1. trigonal Ca₂MgH₆ (P3̄m1): WC hole effective mass (harmonic mean over directions) 0.363 m0
2. monoclinic MgGe₄O₉ (C2): DFT-PBEsol hole effective mass (harmonic mean over directions) 5.002 m0
3. tetragonal Pb₅SSe₄ (I4/mmm): BEEF-vdW hole effective mass (harmonic mean over directions) 0.163 m0
4. hexagonal LuCuO₂ (P6₃/mmc): optB88-vdW (remark: doubtful) hole effective mass (harmonic mean over directions) 1.418 m0
5. Cu2In2Te3S (C2): DFT-r2SCAN hole effective mass (harmonic mean over directions) 0.402 m0, Voigt–Reuss–Hill shear modulus 23.06 GPa, isotropic Young's modulus in the Voigt–Reuss–Hill (VRH) scheme 60.53 GPa, VRH Poisson's ratio 0.313, longitudinal wave speed c_L in a polycrystal 3.831 km s⁻¹
6. monoclinic GaAl₂Te₃ (C2/m): rVV10 hole effective mass (harmonic mean over directions) 0.312 m0, Voigt–Reuss–Hill shear modulus 13.76 GPa, isotropic Young's modulus in the Voigt–Reuss–Hill (VRH) scheme 34.64 GPa, VRH Poisson's ratio 0.259
7. monoclinic Sc₄Te₅Se (C2): AM05 hole effective mass (harmonic mean over directions) 0.154 m0, excess enthalpy over a mechanical mixture of R3̄c Sc₂Se₃ and R3̄c Sc₂Te₃ 12.32 meV atom⁻¹
8. tetragonal LiAgGa₂Se₄ (I4̄): DFT-r2SCAN hole effective mass (harmonic mean over directions) 0.481 m0
9. Ag2CaSnSe4 (I-42m): DFT-r2SCAN (remark: doubtful) hole effective mass (harmonic mean over directions) 0.405 m0
10. Li4OCl2 (I4/mmm): DFT-r2SCAN (remark: doubtful) hole effective mass (harmonic mean over directions) 2.009 m0
11. monoclinic Ca₄O₃F₂ (C2/m): DFT-r2SCAN (remark: doubtful) hole effective mass (harmonic mean over directions) 1.702 m0
12. trigonal InGa₄AlP₆ (P3m1): DFT (LDA) hole effective mass (harmonic mean over directions) 0.284 m0